Formula & System & Method & Remark & Greatest recoil energy of any of the slab's S atoms [eV] & Greatest recoil energy of any of the slab's Mo atoms [eV] \\
\hline
MoS$_{2}$ monolayer & one impact of a neutral 5 eV O atom, incident along the normal, aimed at a point 0.1 Å from the highest Mo atom, on a line that passes 1.77 Å from S at the top and 1.80 Å from S at the top, slab at 0 K & r2SCAN molecular dynamics & the total energy wasn't well conserved; one trajectory, not a mean & 3.35 & 1.23 \\